DFT results

| Formula | System | Functional | Remark | Al 2p3/2 CLS relative to the substrate component [eV] |
|---|---|---|---|---|
| F-terminated amorphous Al2O3 (7.2 F nm⁻²) | surface Al atom (bonded to F and 3 O, and to C of the adsorbate; 1.4 Å below the adsorbate-free surface's top heavy atom) beside intact adsorbed AlMe3, areal coverage of 0.90 per square nanometer | HSE06 ΔSCF on r2SCAN+rVV10 geometries | its lab check passed, but had no case like this; one small patch, and a learned potential made the glass; the surface is metastable, as it has a lower form; partly dissociated, with a bond stretched by over 18%; at best metastable, as a reacted form is lower; a bond of the surface opens | -0.09 |